Calculated properties

Task: estimate the PBEsol result for Pb2SSe (P4/nmm, #129).
Answer: enthalpy of formation -0.5 eV per atom